Computed values

r²SCAN+rVV10 run on MgAuSb (I-4c2), (100) surface finished: surface energy per unit area = 0.74 J/m²
r²SCAN+rVV10 run on cubic AlSc3O (Pm-3m), (211) face finished: surface energy per unit area = 1.73 J/m²